Relaxed structures from a DFT study of these cases:
- an O vacancy with added 2 F near the interface of amorphous HfO2 on amorphous SiO2
- an O vacancy near the interface of amorphous HfO2 on amorphous SiO2

They can include metastable forms and reference structures, such as a clean host or a free molecule. Learned potentials proposed many of the starting structures, and made any amorphous part.

A periodic cell (F2Hf40O149Si35), relaxed in r2SCAN:
226
Lattice="11 0 0 0 11 0 0 0 24.3671" pbc="T T T"
O 7.052 3.634 0.121
Si 8.05 2.329 0.193
Hf 8.054 7.336 0.162
Hf 3.273 10.693 0.263
O 0.823 8.588 0.512
O 1.208 3.243 0.571
O 7.095 1.173 0.884
Hf 4.366 7.563 0.924
O 9.361 2.775 1.081
Hf 10.623 4.612 1.144
O 1.555 0.21 1.341
O 8.744 5.696 1.312
O 6.283 8.014 1.297
Hf 10.806 10.191 1.278
O 9.074 8.64 1.465
Hf 7.348 10.064 1.528
O 3.97 0.817 1.87
O 3.44 9.228 1.875
O 9.149 0.141 2.015
Hf 2.255 2.107 2.088
O 0.57 5.926 2.34
O 4.191 3.277 2.413
O 3.425 6.668 2.467
Hf 5.688 1.887 2.625
O 7.432 2.888 2.914
O 5.903 10.785 2.884
O 0.3 1.7 3.048
Hf 7.84 4.872 2.975
O 0.237 9.061 3.013
Hf 9.33 1.888 3.149
O 9.815 4.132 3.229
Hf 1.68 7.587 3.259
O 1.8 3.675 3.38
O 5.904 5.384 3.4
O 7.705 9.255 3.397
Hf 3.716 10.437 3.507
Hf 3.865 4.938 3.587
Hf 9.413 8.26 3.573
O 2.625 1.06 3.972
O 8.266 6.597 4.016
Hf 0.337 5.035 4.376
O 8.322 0.623 4.455
O 2.761 8.779 4.454
O 5.46 1.684 4.587
O 2.198 6.012 4.61
O 10.921 7.08 4.61
Hf 6.742 10.206 4.874
Hf 1.17 2.068 5.008
O 4.757 10.168 5.138
O 9.986 2.411 5.286
O 3.881 3.892 5.311
O 7.536 4.378 5.264
Hf 6.603 6.281 5.341
O 6.248 8.237 5.344
O 4.585 6.266 5.548
O 9.364 8.943 5.531
O 0.319 0.232 5.558
O 1.262 3.943 5.816
O 10.084 5.251 6.112
Hf 4.248 8.332 6.101
Hf 9.291 0.441 6.229
Hf 4.511 2.216 6.265
Hf 8.854 3.663 6.522
Hf 9.9 7.254 6.542
O 2.476 1.72 6.626
Hf 2.792 5.19 6.615
O 7.446 10.65 6.728
Hf 1.088 10.041 6.94
O 7.891 6.671 6.958
O 3.007 9.725 6.954
O 0.603 8.106 7.238
O 4.981 0.577 7.38
O 8.479 1.855 7.405
O 5.93 2.945 7.529
O 3.183 7.043 7.451
O 10.255 10.527 7.838
O 1.216 5.578 7.945
O 5.146 8.765 7.859
O 3.417 3.798 8.019
O 0.132 3.015 8.111
Hf 6.786 0.901 8.31
O 8.733 4.372 8.44
O 5.635 5.794 8.445
O 1.76 0.082 8.534
Hf 1.856 2.1 8.578
Hf 3.864 10.496 8.735
Hf 7.664 6.157 8.945
O 9.727 6.712 8.936
Hf 1.756 7.362 8.934
Hf 10.72 4.72 9.048
Hf 5.177 3.913 9.204
Hf 4.881 7.571 9.416
O 3.655 1.589 9.502
O 3.155 8.738 9.517
O 8.271 10.972 9.508
O 5.786 10.609 9.617
O 7.004 7.845 9.749
O 0.443 8.856 9.773
Hf 10.297 10.621 9.814
O 6.453 2.314 9.942
O 3.361 6.271 10.09
O 0.472 1.242 10.277
F 1.474 3.616 10.301
O 6.871 4.827 10.371
O 0.816 6.085 10.422
O 9.899 3.897 10.811
Hf 7.212 9.716 10.807
Hf 7.928 3.256 10.939
Hf 10.333 7.56 10.928
O 3.992 3.798 11.008
O 9.275 9.306 11.076
O 5.114 8.522 11.274
F 9.304 1.531 11.449
O 3.687 10.73 11.389
Hf 3.971 1.729 11.523
Hf 2.538 5.192 11.517
Hf 0.1 2.524 11.779
O 8.818 6.55 11.819
O 7.128 0.149 12.152
Si 4.164 9.436 12.218
O 2.183 1.935 12.354
O 0.462 7.561 12.526
O 7.425 2.795 12.732
O 0.869 4.237 12.916
O 7.236 8.295 12.948
O 5.175 1.656 13.041
O 2.934 8.71 13.003
O 3.355 5.979 13.092
Si 6.762 1.355 13.157
Si 8.294 7.074 13.244
O 5.159 9.84 13.469
O 0.082 1.724 13.619
Si 1.638 1.369 13.825
O 1.829 10.807 13.951
O 7.606 5.91 14.135
Si 0.06 7.478 14.076
Si 6.138 8.735 14.107
O 9.506 4.169 14.205
O 9.463 7.743 14.16
Si 2.256 9.32 14.348
Si 0.114 4.498 14.374
Si 4.265 6.133 14.41
O 5.311 7.38 14.39
O 7.284 0.971 14.636
O 4.984 4.687 14.599
O 0.39 6.044 14.709
O 2.577 2.106 14.888
O 0.936 8.566 14.868
Si 8.287 4.794 15.103
O 7.007 9.404 15.306
O 3.3 9.34 15.578
O 0.532 3.737 15.733
O 7.121 3.84 15.734
O 3.433 6.373 15.795
Si 7.574 10.878 15.766
Si 5.505 3.936 15.94
O 4.824 2.476 16.165
O 9.134 10.925 16.232
Si 3.288 2.005 16.34
O 9.037 5.478 16.365
O 3.059 0.537 16.943
O 0.262 1.374 16.871
O 6.777 0.291 17.104
Si 0.806 2.911 17.084
Si 3.307 9.96 17.064
O 4.983 4.807 17.224
Si 4.173 6.225 17.235
O 2.41 2.958 17.316
Si 9.942 0.622 17.457
O 5.325 7.337 17.456
O 4.725 9.826 17.749
Si 8.903 5.711 17.95
O 2.326 9.108 18.026
Si 6.118 10.381 18.239
O 9.099 1.776 18.256
O 7.637 6.593 18.273
O 0.091 3.466 18.431
O 3.086 6.514 18.397
O 10.203 6.492 18.491
Si 6.426 7.532 18.623
O 6.977 9.055 18.599
O 10.303 10.518 18.587
O 8.648 4.317 18.721
Si 9.63 3.094 19.046
Si 2.565 7.901 19.093
O 5.933 0.269 19.556
O 1.167 7.604 19.772
Si 10.633 7.189 19.878
O 5.858 7.101 20.079
Si 9.853 10.154 20.105
O 9.8 8.544 20.222
O 3.6 8.373 20.267
O 8.403 10.763 20.461
Si 7 0.51 20.727
O 9.649 2.891 20.665
O 7.19 2.099 20.843
O 10.437 6.12 21.088
Si 4.701 7.534 21.125
O 10.918 10.825 21.14
Si 8.358 2.863 21.65
O 3.939 6.243 21.737
O 7.811 4.326 22.061
O 6.34 10.962 22.083
O 5.431 8.466 22.259
Si 0.423 0.258 22.607
O 0.974 1.803 22.609
Si 10.67 6.53 22.643
O 1.04 7.458 22.553
O 5.207 4.182 22.716
O 2.603 4.049 22.784
Si 3.874 5.097 22.903
O 8.597 2.046 23.046
Si 6.13 9.707 23.044
O 1.733 10.219 22.952
Si 6.685 4.601 23.209
O 9.434 7.401 23.16
Si 1.956 2.749 23.52
Si 1.627 8.594 23.5
O 6.735 6.134 23.641
O 10.842 5.296 23.68
O 3.209 8.54 23.84
O 7.507 9.32 23.823
O 10.417 10.91 23.795
O 3.062 1.731 24.134
O 3.917 5.873 24.313
O 5.217 10.218 24.291

A periodic cell (F2Hf40O149Si35), relaxed in r2SCAN:
226
Lattice="11 0 0 0 11 0 0 0 24.3671" pbc="T T T"
O 7.078 3.625 0.098
Hf 8.061 7.339 0.148
Si 8.069 2.317 0.167
Hf 3.299 10.695 0.253
O 0.85 8.582 0.517
O 1.214 3.253 0.558
O 7.12 1.166 0.876
Hf 4.371 7.548 0.92
O 9.379 2.763 1.058
Hf 10.625 4.617 1.118
O 1.569 0.212 1.328
O 8.748 5.698 1.295
O 6.286 8.02 1.275
Hf 10.828 10.192 1.265
O 9.08 8.634 1.467
Hf 7.364 10.065 1.53
O 3.99 0.82 1.862
O 3.478 9.24 1.853
O 9.17 0.132 2.01
Hf 2.275 2.111 2.071
O 0.578 5.931 2.313
O 4.212 3.273 2.403
O 3.419 6.664 2.458
Hf 5.702 1.887 2.632
O 7.446 2.89 2.899
O 5.909 10.783 2.893
O 0.318 1.715 3.032
Hf 7.844 4.878 2.963
O 0.244 9.083 3.011
Hf 9.342 1.887 3.121
O 9.823 4.136 3.202
Hf 1.672 7.596 3.245
O 1.846 3.703 3.348
O 5.898 5.385 3.389
O 7.697 9.246 3.398
Hf 3.735 10.441 3.497
Hf 3.841 4.925 3.574
Hf 9.418 8.271 3.57
O 2.627 1.058 3.949
O 8.264 6.608 4
Hf 0.352 5.044 4.34
O 8.308 0.608 4.426
O 2.802 8.765 4.414
O 5.45 1.694 4.592
O 2.195 6.025 4.608
O 10.927 7.099 4.581
Hf 6.741 10.189 4.89
Hf 1.174 2.047 5.005
O 10.008 2.396 5.234
O 7.548 4.383 5.226
O 4.755 10.181 5.154
O 3.899 3.907 5.321
Hf 6.572 6.273 5.304
O 6.232 8.232 5.344
O 9.346 8.95 5.544
O 0.324 0.216 5.601
O 4.559 6.283 5.552
O 1.267 3.94 5.781
O 10.107 5.278 6.05
Hf 4.215 8.338 6.083
Hf 9.281 0.445 6.185
Hf 4.488 2.213 6.267
Hf 8.9 3.68 6.455
Hf 9.862 7.236 6.542
O 2.484 1.711 6.596
Hf 2.771 5.197 6.616
O 7.443 10.63 6.77
O 7.856 6.6 6.931
O 2.941 9.698 6.943
Hf 1.016 10.043 7.043
O 8.356 1.893 7.192
O 0.547 8.095 7.264
O 4.961 0.566 7.399
O 3.185 7.037 7.502
O 5.915 2.89 7.596
O 5.103 8.778 7.852
O 10.168 10.66 7.906
O 0.135 3.044 8.043
O 3.371 3.782 7.993
O 1.194 5.582 7.966
Hf 6.779 0.962 8.271
O 8.783 4.301 8.403
O 5.564 5.734 8.418
O 1.804 0.093 8.536
Hf 1.856 2.127 8.574
Hf 3.845 10.477 8.72
Hf 7.602 6.024 8.901
O 9.669 6.674 8.889
Hf 1.702 7.375 8.965
Hf 10.727 4.681 9.084
Hf 5.091 3.859 9.238
Hf 4.795 7.485 9.324
O 3.622 1.586 9.488
O 3.115 8.742 9.522
O 6.034 10.499 9.556
O 8.489 1.088 9.669
O 6.867 7.643 9.771
O 0.397 8.958 9.766
Hf 10.228 10.842 9.887
O 6.049 2.187 10.112
O 3.274 6.264 10.099
O 0.581 1.367 10.171
O 6.918 4.559 10.179
F 1.485 3.697 10.261
O 0.723 6.147 10.455
Hf 8.011 2.882 10.598
O 8.98 9.326 10.625
O 9.927 3.638 10.79
Hf 10.225 7.646 10.796
Hf 6.977 9.429 10.938
O 3.957 3.827 11.051
O 5.028 8.439 11.265
O 3.832 10.737 11.344
Hf 4.192 1.754 11.461
Hf 2.511 5.189 11.569
Hf 0.212 2.434 11.842
O 8.787 6.583 11.776
F 10.003 0.713 11.862
Si 4.114 9.408 12.209
O 7.195 10.919 12.181
O 2.317 1.917 12.337
O 7.861 2.466 12.472
O 0.246 7.843 12.454
O 0.915 4.258 12.861
O 7.153 8.191 12.945
O 5.423 1.692 12.98
O 2.842 8.735 12.957
Si 6.975 1.237 13.077
O 3.382 5.96 13.143
Si 8.263 7 13.23
O 5.122 9.757 13.469
O 0.295 1.902 13.787
Si 1.826 1.445 13.855
Si 10.971 7.563 14.005
O 1.922 10.872 14.001
O 7.614 5.798 14.089
O 9.579 4.129 14.246
O 9.365 7.709 14.194
Si 6.116 8.689 14.152
Si 0.177 4.516 14.342
Si 2.206 9.343 14.334
O 0.4 6.104 14.518
Si 4.277 6.073 14.477
O 5.321 7.333 14.496
O 7.436 0.94 14.597
O 5.011 4.632 14.665
O 0.849 8.633 14.827
O 2.811 2.164 14.885
Si 8.345 4.76 15.108
O 7.051 9.396 15.274
O 3.256 9.264 15.554
O 0.691 3.889 15.745
Si 7.698 10.847 15.734
O 7.191 3.807 15.761
O 3.439 6.296 15.86
Si 5.579 3.902 16.005
O 9.264 10.888 16.187
O 4.94 2.434 16.299
O 9.078 5.51 16.341
Si 3.386 1.992 16.388
O 0.322 1.451 16.802
O 3.061 0.509 16.915
Si 3.359 9.934 17.015
O 6.953 0.267 17.098
Si 0.886 2.974 17.06
O 2.486 2.952 17.336
O 5.066 4.798 17.279
Si 4.191 6.177 17.296
Si 10.033 0.655 17.402
O 5.295 7.335 17.534
O 4.846 9.863 17.538
Si 8.94 5.735 17.928
O 2.45 9.085 18.041
O 9.166 1.803 18.188
O 7.651 6.593 18.232
Si 6.188 10.377 18.183
O 0.148 3.5 18.41
O 3.093 6.451 18.454
O 10.232 6.531 18.468
O 6.983 9.039 18.628
O 10.414 10.578 18.557
O 8.7 4.338 18.694
Si 6.447 7.514 18.652
Si 9.682 3.109 19.008
Si 2.622 7.876 19.112
O 5.947 0.277 19.487
O 1.2 7.644 19.771
Si 10.663 7.228 19.855
O 5.93 7.063 20.121
Si 9.905 10.197 20.053
O 9.83 8.587 20.171
O 3.672 8.351 20.268
O 8.445 10.811 20.357
O 9.666 2.882 20.627
Si 7.024 0.511 20.658
O 7.197 2.099 20.81
O 10.446 6.159 21.063
Si 4.755 7.51 21.146
O 10.943 10.841 21.128
Si 8.375 2.854 21.615
O 3.964 6.231 21.742
O 7.832 4.317 22.033
O 6.395 10.917 22.006
O 5.467 8.443 22.284
O 1.053 7.464 22.549
Si 0.443 0.258 22.6
O 0.992 1.803 22.604
Si 10.675 6.546 22.625
O 5.229 4.167 22.704
O 2.62 4.045 22.773
Si 3.898 5.08 22.901
O 1.752 10.217 22.949
O 8.609 2.036 23.015
Si 6.162 9.715 23.024
O 9.445 7.421 23.148
Si 6.711 4.591 23.186
Si 1.967 2.753 23.516
Si 1.647 8.592 23.499
O 6.762 6.124 23.618
O 10.839 5.301 23.651
O 3.23 8.532 23.833
O 7.527 9.337 23.828
O 10.432 10.904 23.782
O 3.073 1.743 24.144
O 5.234 10.27 24.235
O 3.942 5.852 24.314

A periodic cell (F2Hf40O149Si35, charge +2), relaxed in r2SCAN:
226
Lattice="11 0 0 0 11 0 0 0 24.3671" pbc="T T T"
O 3.82 5.829 0.007
Si 7.937 2.317 0.141
O 6.976 3.65 0.101
Hf 7.925 7.359 0.057
Hf 3.19 10.688 0.254
O 0.654 8.579 0.48
O 1.071 3.257 0.658
O 6.96 1.188 0.87
O 9.258 2.75 1.022
Hf 4.217 7.526 0.969
Hf 10.467 4.651 1.095
O 6.133 8.037 1.243
O 8.613 5.751 1.254
Hf 10.691 10.175 1.28
O 1.451 0.16 1.368
O 8.927 8.629 1.452
Hf 7.23 10.072 1.495
O 3.815 0.819 1.914
O 3.408 9.244 1.862
O 9.008 0.131 1.987
Hf 2.073 2.029 2.123
O 0.498 5.788 2.423
O 3.989 3.265 2.465
O 3.216 6.659 2.544
Hf 5.547 1.887 2.569
O 7.276 2.904 2.858
Hf 7.651 4.889 2.883
O 5.752 10.794 2.86
O 0.117 8.977 3.029
O 0.156 1.539 3.076
Hf 9.21 1.898 3.095
O 9.619 4.173 3.094
O 5.715 5.418 3.36
Hf 1.478 7.482 3.426
O 7.579 9.319 3.408
Hf 9.239 8.241 3.52
Hf 3.572 10.393 3.509
Hf 3.755 4.938 3.585
O 1.584 3.502 3.694
O 8.043 6.642 3.922
O 2.456 0.966 3.988
Hf 0.1 4.83 4.401
O 8.293 0.664 4.478
O 2.692 8.717 4.513
O 5.458 1.669 4.576
O 10.707 6.96 4.578
O 2.001 5.85 4.775
Hf 6.56 10.325 4.815
Hf 1.055 1.903 5.083
O 10.057 2.773 5.075
O 7.422 4.44 5.137
O 4.566 10.308 5.224
O 3.865 3.929 5.34
Hf 6.497 6.369 5.306
O 6.065 8.344 5.32
O 4.454 6.388 5.547
O 9.229 8.932 5.516
O 0.242 0.166 5.837
Hf 9.181 0.007 6.215
O 1.17 3.773 6.224
O 10.008 5.199 6.189
Hf 4.131 8.497 6.165
Hf 4.575 2.252 6.258
Hf 8.687 3.618 6.402
Hf 9.859 7.23 6.543
O 2.547 1.662 6.63
Hf 2.902 5.306 6.624
O 7.241 10.597 6.724
O 7.787 6.616 6.908
O 8.545 1.735 7.083
O 0.615 8.105 7.105
O 2.853 9.895 7.338
O 6.148 2.974 7.442
O 0.42 3.272 7.405
Hf 0.888 10.088 7.426
O 4.978 0.715 7.535
O 3.32 7.096 7.582
O 3.546 3.765 7.939
O 1.309 5.635 7.891
O 5.135 8.853 7.917
O 9.877 10.338 7.993
Hf 6.894 1.034 8.209
O 5.626 5.772 8.41
Hf 2.086 2.235 8.504
O 8.809 4.124 8.453
O 9.732 6.625 8.632
O 0.946 0.604 8.868
Hf 7.713 6.121 8.94
Hf 1.779 7.419 8.911
Hf 10.765 4.844 8.96
Hf 4.168 10.457 8.967
Hf 5.21 3.942 9.229
Hf 4.823 7.471 9.343
O 0.517 8.908 9.547
O 6.217 10.554 9.529
O 8.588 1.176 9.613
O 3.537 1.449 9.559
O 3.194 8.786 9.642
O 6.895 7.711 9.671
F 1.425 3.69 9.899
O 6.175 2.267 9.971
Hf 10.252 10.894 10.022
O 6.976 4.663 10.209
O 3.243 6.317 10.16
Hf 8.185 3.036 10.34
O 0.671 6.217 10.27
O 9.043 9.231 10.452
O 9.993 3.921 10.75
O 4.005 3.872 10.908
Hf 7.127 9.42 10.891
Hf 10.556 7.865 11.036
O 5.182 8.439 11.227
O 10.749 1.335 11.276
O 8.894 6.581 11.307
O 4.162 10.797 11.309
Hf 4.311 1.893 11.506
Hf 2.388 5.383 11.673
F 0.017 9.703 11.842
O 7.553 10.944 12.086
Si 4.33 9.449 12.182
O 8.331 2.449 12.371
O 1.028 7.037 12.441
O 2.614 2.037 12.458
Hf 10.424 2.765 12.489
O 5.795 1.825 12.819
Si 8.458 6.894 12.826
O 7.352 8.11 12.784
O 3.013 8.845 12.863
Si 7.29 1.249 12.977
O 0.913 4.309 13.1
O 3.53 5.979 13.128
O 9.805 7.651 13.387
O 5.403 9.729 13.407
Si 1.953 1.533 13.85
O 7.938 5.727 13.795
Si 0.352 7.342 13.883
O 0.401 1.93 13.972
O 2.037 10.951 13.952
Si 6.387 8.627 14.063
Si 2.315 9.425 14.217
O 9.738 4.046 14.442
O 5.576 7.288 14.44
O 7.72 0.933 14.505
Si 4.453 6.085 14.45
O 5.133 4.619 14.608
O 0.949 8.649 14.559
Si 0.342 4.515 14.659
O 0.401 6.111 14.897
O 2.858 2.202 14.996
Si 8.419 4.829 15.08
O 7.415 9.335 15.093
O 3.317 9.243 15.449
Si 7.976 10.801 15.634
O 7.287 3.84 15.665
O 3.623 6.34 15.826
O 0.805 3.877 16.046
Si 5.672 3.867 15.95
O 9.528 10.88 16.112
O 5.1 2.377 16.227
O 8.912 5.798 16.265
Si 3.546 1.943 16.43
O 3.296 0.44 16.919
O 0.554 1.359 16.934
Si 3.543 9.857 16.919
O 7.192 0.117 16.998
O 5.124 4.719 17.229
O 5.09 9.696 17.227
Si 1.101 2.861 17.292
Si 4.297 6.125 17.299
Si 10.213 0.578 17.424
O 2.709 2.861 17.482
O 5.448 7.201 17.623
Si 8.993 5.749 17.896
O 2.648 9.033 17.971
Si 6.343 10.235 18.035
O 9.317 1.71 18.188
O 8.944 4.224 18.375
O 3.155 6.399 18.412
O 10.294 6.552 18.389
O 7.725 6.401 18.577
O 7.098 8.921 18.617
O 10.476 10.461 18.567
O 0.361 3.309 18.662
Si 6.534 7.414 18.796
Si 9.791 3.029 19.013
Si 2.681 7.834 19.062
O 5.977 0.172 19.287
O 1.232 7.649 19.676
Si 10.702 7.216 19.809
Si 9.895 10.153 20.056
O 9.852 8.545 20.197
O 5.936 7.068 20.259
O 3.672 8.309 20.264
O 8.422 10.765 20.297
Si 6.97 0.428 20.532
O 9.537 2.909 20.617
O 7.098 2.019 20.719
O 10.46 6.13 21.003
Si 4.693 7.477 21.209
O 10.867 10.856 21.158
Si 8.219 2.814 21.561
O 3.865 6.211 21.79
O 6.284 10.811 21.845
O 7.644 4.267 21.976
O 5.322 8.408 22.393
O 0.946 7.509 22.509
Si 0.333 0.28 22.635
Si 10.593 6.552 22.57
O 0.849 1.834 22.669
O 2.47 4.059 22.848
O 5.077 4.127 22.756
O 8.433 2.012 22.982
Si 3.767 5.067 22.951
Si 6.034 9.737 22.988
O 1.652 10.247 22.99
O 9.313 7.386 23.064
Si 6.574 4.572 23.162
Si 1.514 8.609 23.504
Si 1.822 2.771 23.59
O 10.761 5.34 23.643
O 6.642 6.111 23.573
O 7.401 9.377 23.814
O 10.32 10.919 23.817
O 3.089 8.531 23.887
O 2.912 1.753 24.229
O 5.114 10.385 24.162

A periodic cell (F2Hf40O149Si35, charge +2), relaxed in r2SCAN:
226
Lattice="11 0 0 0 11 0 0 0 24.3671" pbc="T T T"
Hf 7.92 7.363 0.045
Si 7.914 2.294 0.164
O 6.974 3.651 0.166
Hf 3.168 10.697 0.231
O 0.608 8.586 0.47
O 1.068 3.241 0.652
O 6.922 1.172 0.884
Hf 4.203 7.544 0.931
O 9.246 2.723 1.025
Hf 10.475 4.635 1.074
O 8.63 5.737 1.201
O 6.119 8.058 1.242
O 1.419 0.172 1.317
Hf 10.665 10.189 1.29
O 8.899 8.611 1.465
Hf 7.207 10.047 1.508
O 3.375 9.241 1.848
O 3.787 0.809 1.913
O 8.969 0.118 1.999
Hf 2.037 2.005 2.136
O 3.982 3.247 2.448
O 0.492 5.779 2.405
O 3.216 6.663 2.508
Hf 5.526 1.865 2.561
Hf 7.65 4.86 2.791
O 7.255 2.879 2.865
O 5.717 10.761 2.857
O 0.106 8.962 3.029
O 0.109 1.476 3.077
Hf 9.184 1.885 3.12
O 9.609 4.16 3.067
O 5.734 5.413 3.278
Hf 1.465 7.448 3.397
O 7.581 9.334 3.439
Hf 3.78 4.942 3.53
Hf 9.231 8.242 3.541
Hf 3.558 10.373 3.502
O 1.539 3.449 3.667
O 8.058 6.609 3.857
O 2.361 0.867 3.95
Hf 0.078 4.79 4.401
O 8.284 0.648 4.52
O 2.718 8.658 4.503
O 5.448 1.605 4.576
O 10.716 6.937 4.591
O 2.01 5.817 4.726
Hf 6.53 10.364 4.821
Hf 1.015 1.852 5.101
O 10.009 2.773 5.066
O 7.402 4.415 5.109
O 3.923 3.954 5.279
Hf 6.556 6.317 5.255
O 6.108 8.316 5.292
O 4.524 10.262 5.254
O 4.503 6.345 5.471
O 9.238 8.911 5.553
Hf 4.209 8.368 6.015
O 0.204 0.219 6.101
O 1.155 3.777 6.149
O 9.985 5.169 6.203
Hf 4.597 2.309 6.255
Hf 9.15 10.982 6.271
O 2.614 1.789 6.428
Hf 8.631 3.608 6.423
Hf 2.895 5.261 6.576
Hf 9.917 7.215 6.557
O 7.16 10.648 6.735
O 7.812 6.623 6.874
O 8.551 1.733 7.119
O 0.661 8.178 7.118
O 0.476 3.215 7.332
O 6.21 3.042 7.45
O 3.278 7.106 7.474
O 4.931 0.834 7.633
O 1.266 5.628 7.81
O 4.909 9.014 7.818
Hf 0.628 10.088 7.825
O 3.536 3.755 7.893
O 2.445 10.881 7.98
O 9.654 10.31 8.135
Hf 6.868 1.081 8.234
O 5.589 5.839 8.335
Hf 2.026 1.938 8.411
O 8.768 4.172 8.479
O 9.749 6.627 8.631
Hf 10.79 4.765 8.917
Hf 7.699 6.197 8.908
Hf 1.756 7.342 8.883
O 0.454 0.835 9.143
Hf 4.112 10.576 9.087
Hf 5.09 4.038 9.235
Hf 4.766 7.543 9.242
O 3.098 8.814 9.505
O 6.821 7.802 9.59
O 0.492 8.833 9.57
O 6.239 10.602 9.569
O 8.492 1.347 9.688
O 3.481 1.586 9.691
F 1.36 3.54 9.746
O 6.08 2.391 10.001
O 3.266 6.32 10.059
O 6.87 4.813 10.201
Hf 9.951 0.056 10.31
O 0.677 6.13 10.256
Hf 8.05 3.198 10.357
O 8.969 9.175 10.484
O 9.967 3.892 10.736
Hf 7.061 9.41 10.929
O 3.948 3.964 11.004
Hf 10.527 7.831 11.025
O 5.056 8.468 11.192
O 8.846 6.54 11.269
O 4.152 10.85 11.309
Hf 4.286 1.98 11.56
O 10.615 1.242 11.74
Hf 2.401 5.429 11.686
F 10.919 9.652 11.876
O 7.767 0.012 11.982
Si 4.302 9.513 12.205
O 8.252 2.599 12.367
O 1.094 7.127 12.378
Hf 10.347 2.942 12.481
O 2.667 1.996 12.636
O 5.825 1.735 12.796
Si 8.46 6.843 12.806
O 7.372 8.082 12.779
Si 7.355 1.268 12.917
O 0.934 4.406 12.884
O 2.962 9.108 12.965
O 3.542 6.086 13.142
O 5.511 9.752 13.311
O 9.847 7.513 13.362
O 7.905 5.697 13.778
Si 0.42 7.24 13.855
O 1.448 0.045 13.973
Si 1.913 1.58 13.993
Si 6.441 8.647 14.058
O 0.566 2.494 14.182
Si 2.1 9.61 14.261
O 7.816 0.947 14.437
O 9.747 4.053 14.394
Si 4.446 6.154 14.475
O 5.581 7.357 14.48
Si 0.445 4.297 14.62
O 5.102 4.67 14.643
O 0.947 8.546 14.61
O 0.537 5.949 14.776
O 7.493 9.369 15.049
Si 8.445 4.834 15.065
O 2.926 1.898 15.181
O 3.125 9.711 15.481
Si 8.057 10.839 15.592
O 7.29 3.883 15.676
O 3.619 6.436 15.846
Si 5.679 3.931 15.984
O 9.602 10.947 16.091
O 0.785 3.977 16.184
O 8.972 5.802 16.233
O 5.123 2.449 16.321
Si 3.605 1.956 16.639
O 7.252 0.15 16.945
O 0.612 1.41 17
O 5.149 9.726 17.033
Si 3.569 9.98 16.999
O 5.139 4.808 17.246
Si 4.26 6.178 17.326
O 3.447 0.541 17.378
Si 10.249 0.626 17.437
Si 1.117 2.932 17.382
O 2.73 2.976 17.547
O 5.356 7.286 17.709
Si 9.001 5.777 17.866
Si 6.363 10.25 17.935
O 2.747 9.021 17.985
O 9.33 1.753 18.178
O 8.966 4.267 18.393
O 3.098 6.383 18.434
O 10.271 6.613 18.378
O 7.679 6.41 18.469
O 7.115 8.946 18.542
O 10.475 10.487 18.566
O 0.366 3.318 18.768
Si 6.536 7.453 18.788
Si 9.78 3.055 19.046
Si 2.688 7.835 19.087
O 5.964 0.168 19.198
O 1.214 7.725 19.666
Si 10.692 7.256 19.801
Si 9.869 10.177 20.046
O 9.824 8.57 20.198
O 6.01 7.136 20.286
O 3.679 8.271 20.301
O 8.393 10.788 20.254
Si 6.919 0.401 20.481
O 9.458 2.9 20.632
O 7.017 1.987 20.737
O 10.461 6.146 20.977
Si 4.724 7.448 21.226
O 10.818 10.882 21.162
Si 8.141 2.786 21.573
O 3.925 6.142 21.753
O 6.229 10.707 21.755
O 7.582 4.24 22.006
O 0.93 7.509 22.503
O 5.303 8.344 22.462
Si 0.29 0.287 22.642
Si 10.586 6.542 22.552
O 0.811 1.838 22.675
O 2.447 4.051 22.831
O 5.051 4.077 22.843
O 8.361 1.985 22.993
Si 3.751 5.044 22.95
O 9.294 7.363 23.044
Si 6.016 9.713 22.977
O 1.608 10.252 22.977
Si 6.545 4.553 23.218
Si 1.474 8.621 23.499
Si 1.812 2.759 23.579
O 10.764 5.326 23.618
O 6.611 6.094 23.619
O 7.389 9.384 23.804
O 10.278 10.921 23.823
O 3.051 8.55 23.875
O 5.09 10.392 24.126
O 2.915 1.741 24.187
O 3.768 5.849 24.348
